Formula  Symmetry  System  Functional  Bulk modulus [GPa]
Mn2FeCo  Pmm2  -  MEAM (force field)  169
TiAg  Pm-3m  on the lattice of MgAg  DFT-PBEsol  100
GaMg₆Sb  P6̄m2  -  PET-OMAD-S (machine-learned potential)  41
ordered CdSnAs₀.₅P₁.₅  Cm  -  PET-OMAD-S (machine-learned potential)  59
In₂ZnSiO₆  P6̄m2  -  DFT-PBE  109
PbLi₂NAs  P4/mmm  -  optB88-vdW  58
SnPb₃Se₄  Cmmm  -  DFT (r2SCAN)  52
BAlNAs  Pmc2₁  -  DFT-PBEsol  150